Computed values

monoclinic HfO2 in P2_1/c, W_Hf–Si_Hf pair, net spin moment: 2 μB for charge 0, 1 μB for charge -1, metastable defect configuration for charge 0 by HISS (remark: may be a broken-symmetry spin state; this method missed its lab check) => acceptor ionization energy (0/−1) 4.17 eV, Ec − ε(0/−1) 2.40 eV
ordered Ga0.875Al0.125As in F-43m, point defect C_i, alloy with an ordered atomic arrangement by DD-RSH-CAM (remark: a lower state may be missing; spin-orbit coupling matters here, and is left out; this method missed its lab check) => ε(+1/0) − Ev 0.34 eV, donor ionization energy (+1/0) 1.37 eV, acceptor ionization energy (0/−1) 1.05 eV, Ec − ε(0/−1) 0.66 eV
ordered GeSe0.25S0.75 in P-1, point defect Ga_Ge, ordered compound, not a random alloy, Wyckoff site 2i, 3 × S at d_avg = 2.44 Å by HSE06 (remark: a charge may not be stable; not checked against measurements) => ε(+1/0) − Ev 0.35 eV, donor ionization energy (+1/0) 1.29 eV, acceptor ionization energy (0/−1) 0.56 eV, Ec − ε(0/−1) 1.08 eV
tetragonal SrTiO3 in I4/mcm, vacancy of Sr, net spin 1 μB at charge -1 and 0 μB at charge -2 by HSE06 (remark: one charge is never the lowest (negative U); depends on the cell's size; the host itself traps this carrier about as well; may include a distortion of the host itself) => ε(−1/−2) − Ev 0.28 eV, Ec − ε(−1/−2) 3.07 eV
wurtzite BeO in P6_3mc, point defect Ag_i by r2SCAN with HSE06 band edges (remark: a lower state may be missing; the guest may have taken a host atom's site; less sure for a partly filled d or f shell; the carriers may be the host's own; the host's gap may be too narrow) => ε(+1/0) − Ev 6.54 eV, donor ionization energy (+1/0) 3.02 eV, acceptor ionization energy (0/−1) 7.25 eV, Ec − ε(0/−1) 2.31 eV
interstitially incorporated Sn in amorphous Si2N2O, most stable site in each amorphous cell, cell-averaged by PBEsol on r2SCAN geometries (remark: not checked against measurements; a learned potential made the glass; the guest binds to a flaw of the glass in some cells) => ε(+2/0) − Ev 0.97 eV
zinc-blende CdTe in F-43m, Ge on Cd's site by r2SCAN+rVV10 with HSE06 band edges (remark: spin-orbit coupling matters here, and is left out) => ε(+2/+1) − Ev 0.39 eV, Ec − ε(+2/+1) 1.19 eV, ε(+1/0) − Ev 0.75 eV, donor ionization energy (+1/0) 0.82 eV [experiment: CdTe (F-43m): defect level below the conduction band = 0.95 eV (for Ge, deep donor, Cd site)]
2H-MoS2 in P63/mmc, interstitial Al by HSE06 (remark: a charge may not be stable; a lower state may be missing; this method missed its lab check) => ε(+3/+2) − Ev 0.12 eV
theta-Al2O3 in C2/m, F on O's site next to Mg on Al's site, in its lowest form at each charge by HSE06 (remark: its two charges lie on unlike sites or axes; not checked against measurements) => ε(0/−2) − Ev 6.43 eV, ∂(ε(0/-2) − E_VBM)/∂P 14 meV/GPa, ∂(E_CBM − ε(0/-2))/∂P 31 meV/GPa
α-quartz SiO2 in P3_221, point defect Pt_i by DD-RSH-CAM (remark: a lower state may be missing; spin-orbit coupling matters here, and is left out; less sure for a partly filled d or f shell; the carriers may be the host's own; a charge may not be stable; the host's gap may be too wide; this method missed its lab check) => ε(+3/+2) − Ev 1.19 eV
InAl7N8 in Cm, Pt on In's site, an ordered alloy by HSE06 (remark: spin-orbit coupling matters here, and is left out; less sure for a partly filled d or f shell; the host's gap may be too narrow) => ε(−1/−2) − Ev 3.53 eV, Ec − ε(−1/−2) 1.01 eV, ε(−2/−3) − Ev 4.14 eV, Ec − ε(−2/−3) 0.40 eV
ZnTe, point defect Cl_Te, total spin moment of 1 μB in the 0 charge state and 0 μB in the -1 charge state by HISS (remark: one charge is never the lowest (negative U); this method missed its lab check) => acceptor ionization energy (0/−1) 1.50 eV, Ec − ε(0/−1) 1.13 eV
ordered Ga0.125Al0.875N in Cm, point defect Ir_Al, chemically ordered alloy, 4b site, 4 N neighbors, mean bond length 1.89 Å by r2SCAN with HSE06 band edges (remark: spin-orbit coupling matters here, and is left out; less sure for a partly filled d or f shell; a charge may not be stable; an unsure finite-size correction; the host's gap may be too narrow) => ε(−2/−3) − Ev 4.97 eV, Ec − ε(−2/−3) 0.26 eV
interstitially incorporated Co in amorphous AlN, most stable site in each amorphous cell, cell-averaged by HSE06 on r2SCAN geometries (remark: not checked against measurements; a learned potential made the glass; charge or spin leaves the guest in some cells) => ε(+3/+2) − Ev 0.18 eV
4H-SiC, vanadium substitutional on Si next to a Cl substitutional on C, on the quasi-cubic site of C and the quasi-cubic site of Si, net spin 1 μB at charge +3 and 2 μB at charge +2 by HSE06 => ε(+3/+2) − Ev 0.63 eV, Ec − ε(+3/+2) 2.51 eV
GaP, point defect Nb_Ga, total spin moment of 2 μB in the 0 charge state and 1 μB in the -1 charge state by HSE06 (remark: the spin is unsure) => acceptor ionization energy (0/−1) 2.15 eV, Ec − ε(0/−1) 0.11 eV